Calculated properties

HfZrO4 [Pc], Sc on Hf's site next to interstitial H, net spin 1 μB at charge -1 and 0 μB at charge -2; HSE06 (remark: one charge is never the lowest (negative U)); mass-weighted atomic displacement between the relaxed -1 and -2 charge states: 5.47 amu^½ Å; largest atomic displacement between the -1 and -2 charge states: 0.71 Å